According to harmonic transition-state theory on r²SCAN+rVV10//rev-vdW-DF2, surface Mo–N(CH3)2 bond scission, Mo(N(CH3)2)4* → Mo(N(CH3)2)3* + N(CH3)2*, on Mo(321) with 10.8 preadsorbed O per nm² (surface cell area 1.67 nm²) (remark: the same calculation in rev-vdW-DF2 missed its lab check on clean surfaces' barriers; the barrier may be far too high, as the path may not begin at the reactant's lowest pose; the layer rearranges into a higher form than its reference, and a lower one may exist; may be too fast, as any rise to the separated fragments isn't counted) has a log10 of the reaction probability per collision from the gas (300 °C, if the layer doesn't block it) of 0.0.
According to harmonic transition-state theory on rev-vdW-DF2, the loss of one I atom from adsorbed CH3CH2I to the Ru(0001) surface, leaving C2H5* and I*, at an iodine precoverage of 4.9 atoms per nm² (surface cell area 1.02 nm²) (remark: this method missed its lab check on clean surfaces' barriers; any barrier to entering the layer is left out; further bonds break past the saddle) has a log10 of the reaction probability per collision from the gas (300 °C, if the layer doesn't block it) of -0.2.